Simulation summary

rhombohedral BiI3, Ni incorporated on the Bi sublattice / r2SCAN+rVV10 with HSE06 band edges / zero-phonon line (ZPL) for electron capture at q = 0: 2.43 eV / reorganisation energy λ for electron capture by a centre of charge 0: 0.53 eV / average phonon energy for electron capture in charge state 0: 14 meV / Huang–Rhys factor S (lower bound, electron capture, q = 0): 38.3 / configuration-coordinate crossing-point barrier for electron capture by the 0 charge state: 1.72 eV / peak emission energy E_em for electron capture at charge 0 (if radiative): 1.90 eV
Zn2GeSiAs4 (I-4), (001)-oriented surface, outermost layer half a layer of As, subsurface ZnSi, from the bulk band edges / HSE06 hybrid DFT / EA: 4.12 eV
Sr6PdN (C2/m) / r2SCAN+rVV10 / volume: 38.2 A^3/atom
Ag2BeGeSe4 (I-4), Se vacancy / r2SCAN with HSE06 band edges / emission linewidth at 300 K for electron capture by the +1 charge state: 0.34 eV
ordered Mg0.2Cd0.8O (I-4), single Cd ↔ Mg site swap, charge: 0 / r2SCAN meta-GGA / ΔE for site exchange of a nearby atom pair: 0.11 eV
MgZn2O3 (Imm2), Zn on Mg's site, in the growth that favours it most / r2SCAN with HSE06 band edges (remark: Its formation energy is below zero at every Fermi level, so either the crystal takes up this defect in bulk, or a competing phase that would limit it isn't listed) / defect formation enthalpy with the Fermi energy at midgap: -0.13 eV
CaCoN3 (C2/m), (11-1)-oriented surface, outermost layer N, subsurface N and CaCoN / r2SCAN meta-GGA / out-of-plane displacement of outer nitrogen atoms (positive away from the slab centre): -0.32 Å
IrSbS (Pca21), (010) surface, ending in S over Ir, from the bulk band edges / HSE06 hybrid DFT / EA: 4.32 eV
Nb2SnC MAX phase, neutral vacancy on the Nb sublattice, Nb-rich / r2SCAN meta-GGA / defect formation enthalpy ΔH_f: 2.50 eV
Hf2ZrPt4Sb4 (I-42m), O incorporated on the Sb sublattice, 4c (0, 0.5, 0) / r2SCAN with HSE06 band edges (remark: further charges may be stable) / no. of unpaired electrons for defect charge 0: 1 / no. of unpaired electrons for defect charge -1: 0.00 / no. of unpaired electrons for defect charge -2: 1
V2O5 (C2/m), interstitial O / HSE06 hybrid DFT / (+4/+2) charge transition level above the VBM: 0.91 eV / (+4/+2) charge transition level below the CBM: 2.23 eV / (+2/0) charge transition level above the VBM: 1.95 eV / (+2/0) charge transition level below the CBM: 1.19 eV / (0/−2) charge transition level above the VBM: 2.97 eV / (0/−2) charge transition level below the CBM: 0.17 eV
CuAlTeS (Cc), self-trapped hole polaron / r2SCAN meta-GGA (remark: no self-trapped carrier was found) / trapping energy E_trap: 0.00 eV
Sc2Se2S (C2/m), (010) surface, ending in ScSe2 over Sc2S2, from the bulk band edges / r2SCAN meta-GGA / EA: 4.49 eV
Sr2Pt(OH)8 (P2_1/c), (010)-oriented surface, outermost layer H, subsurface O / r2SCAN meta-GGA / out-of-plane displacement of outer hydrogen atoms (positive away from the slab centre): 0.43 Å
LaRh3Si2 (Imma), dilute B solute on Si's site / r2SCAN meta-GGA / dissolution enthalpy under solute-saturated conditions: 0.58 eV / solute misfit volume: -7.5 Å³ per solute atom
BeZnSi2P4 (I-4), Al on Si's site, site 2b at 0 0 0.5 / r2SCAN with HSE06 band edges / (0/−1) charge transition level above the VBM: 0.07 eV / (0/−1) charge transition level below the CBM: 1.90 eV